Calculated properties

Task: estimate the r2SCAN+rVV10 result for Rb3Pb2PaS6 (space group C2/m).
Answer: volume 29.1 Å³/atom

Q: What does DFT (r2SCAN) give for BaGeSi (space group P213)?
A: The mean electron mass is 0.75 m_e.

Task: estimate the DFT (r2SCAN) result for PrPdSb (space group No. 194).
Answer: wavelength (dip in reflectance) 480 nm and reflectance (dip in reflectance) 37 %

Task: estimate the DFT (r2SCAN) result for Ba2SiO4 (space group No. 11).
Answer: calculated band gap 5.19 eV

Q: What does r2SCAN+rVV10 give for K2GeBr4 (space group Fdd2)?
A: The distance to the next valence band is 0.04 eV.

Q: What does DFT (r2SCAN) give for ZrCo4Rh (space group No. 216)?
A: The permittivity at 633 nm (ε1) is -4.4 and the permittivity at 633 nm (ε2) is 20.

Q: What does HSE06 + SOC give for BaCuAs (space group No. 194)?
A: The mean electron mass is 0.40 m_e.

Q: What does DFT (r2SCAN) give for Y4ScSe5 (space group No. 139)?
A: The interband ε2 (0.5 eV) is 34, the interband ε2 (0.75 eV) is 8.6, the interband ε2 (1 eV) is 4.3, the interband ε2 (1.25 eV) is 3.1, the interband ε2 (1.5 eV) is 2.4 and the interband ε2 (2 eV) is 1.9.

Task: estimate the hybrid DFT (HSE06) result for SnNb2O6 (space group No. 160).
Answer: calculated band gap 3.15 eV
Measurements on SnNb2O6 (C2/c) find an optical gap of 2.3 eV (powder, diffuse reflectance).

Q: What does DFT (r2SCAN) give for NiRu2Ga3 (space group Cmmm)?
A: The resistivity times mean free path along worst axis is 22.0 ×10⁻¹⁶ Ω m².

Q: What does r2SCAN shifted to the HSE06 gap give for Ba2HfTcO6 (space group No. 225)?
A: The refractive index at long wavelengths is 2.21, the electronic permittivity is 4.87, the refractive index at 589 nm is 2.29, the onset of direct absorption at 1 per μm is 3.38 eV, the calculated onset above band gap is 1.09 eV and the onset of direct absorption at 10 per μm is 3.45 eV.

Q: What does DFT (r2SCAN) give for Ca8In2Ge (space group No. 12)?
A: The volume is 32.2 Å³/atom.

Q: What does r2SCAN shifted to the HSE06 gap give for Zn2TiO4 (space group No. 74)?
A: The onset of direct absorption at 1 per μm is 3.87 eV, the calculated onset above band gap is 0.71 eV, the onset of direct absorption at 10 per μm is 4.22 eV, the direct absorption at 589 nm is 0.00 per μm and the efficiency of an ideal solar cell 0.5 μm thick by direct absorption is 0.2 %.

Q: What does r2SCAN + SOC give for CsH2PO4 (space group P21/c)?
A: The valence spin splitting is 0.00 meV, the valence spin splitting coefficient α is 0.00 eV Å, the conduction spin splitting is 0.00 meV and the conduction spin splitting coefficient α is 0.00 eV Å.

Q: What does DFT (r2SCAN) give for Fe2Ni3Pt2 (space group No. 12)?
A: The electrons per atom (filled shells, Fe 3d) is 6.6, the band centre from the Fermi level (filled shells, Fe 3d) is -3.43 eV, the electrons per atom (filled shells, Ni 3d) is 8.8, the band centre from the Fermi level (filled shells, Ni 3d) is -2.11 eV, the electrons per atom (filled shells, Pt 5d) is 9.0 and the band centre from the Fermi level (filled shells, Pt 5d) is -4.07 eV.

Task: estimate the r2SCAN+U result for PrMoO4 (space group No. 15).
Answer: energy of formation -2.82 eV/atom

Task: estimate the r2SCAN+U result for Ba3YFe2O8 (space group P-3m1).
Answer: mean Bader charge (Ba) 1.59 e, mean Bader charge (Y) 2.19 e, mean Bader charge (Fe) 1.77 e and mean Bader charge (O) -1.31 e

Q: What does DFT (r2SCAN) give for ScFe4B2 (space group No. 65)?
A: The nearest neighbours (B–B) is 1.78 Å, the nearest neighbours (Fe–B) is 2.12 Å and the nearest neighbours (Sc–B) is 2.56 Å.

Q: What does DFT (r2SCAN) give for Ca3Ga2Sn4 (space group C2/m)?
A: The mean Bader basin volume (Ca) is 15.3 Å³, the mean Bader basin volume (Ga) is 23.6 Å³ and the mean Bader basin volume (Sn) is 38.5 Å³.

Q: What does DFT (r2SCAN) give for KGd2CuMo4O16 (space group C2/c)?
A: The bulk modulus is 58 GPa.

Task: estimate the r2SCAN+U result for FrCeCl5 (space group No. 71).
Answer: volume 35.1 Å³/atom

Q: What does DFT (r2SCAN) give for Cr2Mn2Fe2GeSi (space group No. 115)?
A: The bulk modulus is 107 GPa.

Q: What does r2SCAN+U give for LiPuBr5 (space group C2/c)?
A: The sizes of spin moments (with spin-orbit coupling, Pu) is 3.84 μB and the net spin moment (with spin-orbit coupling) is 3.87 μB per formula unit.

Q: What does r2SCAN+rVV10 give for C8H20Br2N2 (space group No. 14)?
A: The mean Bader charge (C) is 0.21 e, the mean Bader charge (H) is 0.10 e, the mean Bader charge (N) is -1.04 e and the mean Bader charge (Br) is -0.76 e.

Task: estimate the DFT (r2SCAN) result for K2ZrGe2O6 (space group No. 12).
Answer: hole mass (at 2° from c) 0.53 m_e, hole mass (along b) 1.0 m_e and hole mass (at 2° from the normal to the bc plane) 2.9 m_e

Q: What does DFT (r2SCAN) give for Y2CuSe4 (space group No. 11)?
A: The electrons per atom (filled shells, Y 4d) is 1.8, the electrons per atom (filled shells, Cu 3d) is 9.7, the band centre from the Fermi level (filled shells, Cu 3d) is -3.03 eV, the electrons per atom (filled shells, Se 4p) is 4.7 and the band centre from the Fermi level (filled shells, Se 4p) is -3.71 eV.

Q: What does r2SCAN shifted to the HSE06 gap give for PbBiNpO6 (space group No. 102)?
A: The refractive index at long wavelengths is 2.25, the electronic permittivity is 5.06, the refractive index at 589 nm is 2.38, the birefringence at long wavelengths is 0.096, the birefringence at 589 nm is 0.088 and the onset of direct absorption at 1 per μm is 3.04 eV.

Task: estimate the r2SCAN shifted to the HSE06 gap result for Rb3Na2RhF9 (space group No. 164).
Answer: refractive index at long wavelengths 1.56, electronic permittivity 2.44, refractive index at 589 nm 1.60, birefringence at long wavelengths 0.090, birefringence at 589 nm 0.182 and onset of direct absorption at 1 per μm 1.67 eV

Task: estimate the DFT (r2SCAN) result for CaMg8Cu4 (space group No. 139).
Answer: unscreened plasma energy of free electrons 5.29 eV, lowest plasmon 11.31 eV, plasmonic quality −ε1/ε2 at 633 nm 1.6, sunlight absorbed by an opaque piece 19 %, daylight through a 10 nm film 34 % and width of hyperbolic range 0.00 eV

Q: What does DFT (r2SCAN) give for Zr2Ta2Rh (space group I4/mmm)?
A: The width of hyperbolic range is 0.00 eV and the mean interband ε2 from 800 to 2500 nm is 54.

Task: estimate the DFT (r2SCAN) result for Ti4RuAg (space group No. 123).
Answer: resistivity times mean free path along worst axis 37.0 ×10⁻¹⁶ Ω m²

Task: estimate the r2SCAN+rVV10 result for LaZnBi2 (space group No. 139).
Answer: wavelength (dip in reflectance) 650 nm and reflectance (dip in reflectance) 54 %